GaPt gate on a-Al2O3 by DFT (r2SCAN) (remark: a learned potential made the glass) → work function Φ of the detached electrode 4.49 eV, unrelaxed work of adhesion 1.11 J m⁻²